DFT results

tetragonal AcNiO2 (space group P4/mmm) by r²SCAN => formation energy -2.41 eV per atom
antifluorite Be2Si by r²SCAN => formation energy 0.25 eV per atom
orthorhombic MnPtS4 (space group Imma) by r²SCAN => formation energy -0.59 eV per atom
monoclinic Cu3WO5 (space group C2/m) by r2SCAN+U => formation energy -1.26 eV per atom
ZnHfMoO6 (space group I41/amd) by r²SCAN => formation energy -2.50 eV per atom
CuFe5N4 (space group P1) by r²SCAN => formation energy 0.06 eV per atom
triclinic YZn3GaBi4 (space group P1) by r2SCAN+rVV10 => formation energy -0.21 eV per atom
tetragonal CaPdInGe2 (space group P4/nmm), non-spin-polarized by r²SCAN => formation energy -0.50 eV per atom
Cu5In3 (space group Pm) by r²SCAN => formation energy 0.03 eV per atom
monoclinic CaZrSe3 (space group P2_1/m) by r²SCAN => formation energy -1.81 eV per atom
orthorhombic CrIr2O7 (space group Cmmm) by r2SCAN+rVV10 => formation energy -1.25 eV per atom
trigonal TaOsC (space group P3) by r²SCAN => formation energy -0.42 eV per atom